DFT results

At the r²SCAN+rVV10 level, a surface W atom (bonded to H, 2 O and 10 W; 1.1 Å below the adsorbate-free surface's top heavy atom) beside the adsorbed product of the step N2H4 → NHNH2* + H* (N2H4 dissociates at a bond to H) on 0.5 ML O(3-fold hollow)/W(110)-(2×1) (at a coverage of 0.88/nm²) (remark: the product may have lower forms) shows a d(W–H) of 1.93 angstrom, a smallest bond length d(W–O) of 2.04 angstrom, a longest W-O bond distance of 2.10 angstrom, a smallest bond length d(W–W) of 2.63 angstrom and a length of the longest tungsten–tungsten bond of 3.19 angstrom.